Calculated properties

Pt6Si2Ge (P-6) was studied in PET-OMat-S (machine-learned potential), where its B0 equals 193 GPa. AlGa2As3 (I-4m2) was studied in PBEsol, where its B0 equals 71 GPa.